Computed values

Crystal  Space group  Case  Theory  Remark  Electron affinity [eV]  experiment
rock-salt ScN  Fm$\bar{3}$m, #225  (001) surface plane, 4.5 Å thick  DFT (PBE)  -  2.85  -
ordered GaP$_{0.5}$As$_{0.5}$  Pmn2$_1$, #31  (100) surface plane, 7.9 Å thick  revPBE+D3(BJ)  -  3.66  -
ZnSnO3  C2/m  (001) surface, 17.7 Å film  PBE+D3(BJ)  -  6.12  -
SnF$_4$ (tin fluoride)  I4/mmm, #139  freestanding sheet, 2-layer stack  r2SCAN+rVV10  -  6.66  -
ordered Ge$_{0.25}$Si$_{0.75}$  P3m1, #156  (11$\bar{2}$0) surface plane, d$_{slab}$ = 5.8 Å, hydrogen termination  DFT (PBEsol)  -  3.06  -
CdHgSTe  P3m1, #156  (11$\bar{2}$0) surface plane, 8.7 Å thick  DFT (PBEsol)  -  4.46  -
B$_3$As$_2$Sb  P3m1, #156  (11$\bar{2}$0) surface plane, 3.5 Å thick  PW91  -  4.14  -
WSSe  R3m  sheet, 2 layers  WC  doubtful  3.40  -
Al$_3$PAs$_2$  P3m1, #156  (11$\bar{2}$0) surface plane, 4.0 Å thick  HSE03  -  3.58  -
Cu$_2$NI  C2, #5  (100) surface plane, 4.7 Å thick  PBE+D4  -  5.03  -
LuNbO4  P21  (001) surface, 10.7 Å film  LAK  -  1.24  -
HfZrSn4S12  -  sheet  HSEsol  -  5.53  -
alpha-Ga$_2$O$_3$  -  (0001) surface plane, 9.0 Å thick  HSE06@PBE  -  3.44  Ga2O3 (C2/m): electron affinity 4 eV (approximate)
CaO (calcium oxide)  -  (001)-oriented film, approx. thickness 14 Å, Sr instead of the outermost Ca  DFT (PBEsol)  -  0.97  -
PtPBr  P3m1, #156  freestanding sheet, 5-layer stack  PBE+D3(BJ)  doubtful  4.69  -
WMoTe4  Cm  sheet, 3 layers  r2SCAN+rVV10  doubtful  3.94  -
LaYO3  -  (010) film, about 8 Å thick (on the ordered crystal's own axes)  DFT (PBEsol)  -  1.33  -
CdZnSSe  R3m  (11-20) surface, 6.1 Å film  DFT (PBEsol)  -  3.96  -
Hf2Zr2Se3S5  -  sheet  TPSS  -  5.23  -
Li$_2$GeO$_3$  Cmc2$_1$, #36  (110) surface plane, 14.3 Å thick  DFT (PBE)  -  2.49  -
ordered ZnS$_{0.6}$Se$_{0.4}$  R3m, #160  (11$\bar{2}$0) surface plane, 3.9 Å thick  DFT (PBE)  -  3.27  -
MoSeTe  R3m  sheet, 3 layers  DFT (LDA)  doubtful  5.59  -
Cs$_2$AgGaCl$_6$ (cesium silver gallium chloride)  P$\bar{3}$m1, #164  (11$\bar{2}$0) surface plane, 14.8 Å thick  PBE+D3(BJ)  -  3.34  -
fluorite-type SrCl2  Fm-3m  (111) surface, 16.0 Å film  DFT (PBE)  -  2.28  -
zinc-blende HgSe  -  (110) surface plane, 8.9 Å thick  hybrid DFT (HSE06)  -  4.60  -
PbSnSeTe  R3m  (11-20) surface, 8.7 Å film  DFT (PBE)  -  3.80  -
ZnCl2  R-3m  sheet, 4 layers  DFT (LDA)  -  4.01  -
SnSi2Ge3  Imm2  (010) surface, 12.1 Å film, hydrogen-capped  DFT (PBEsol)  -  3.62  -
wurtzite CdS  P63mc  (11-20) surface, 4.1 Å film  PBEsol+D3  -  3.50  CdS (P63mc): electron affinity 4.5 eV (n-type)
w-AlN  -  (11$\bar{2}$0) surface plane, 6.2 Å thick  DFT (PBEsol)  -  3.10  AlN (P63mc): electron affinity 1.9 eV
Y$_2$O$_3$ (yttrium oxide)  R$\bar{3}$c, #167  (0001) surface plane, 5.0 Å thick  DFT (PBEsol)  -  1.28  Y2O3 (Ia-3): electron affinity 1.84 eV
SnSSe  -  freestanding sheet  DFT (PBEsol)  doubtful  5.38  -